Computed values

With r²SCAN, we obtain for MgTaNbO6 (P-421m) (-0.8% uniaxial strain along [001]) an average Poisson strain of 0.241 %.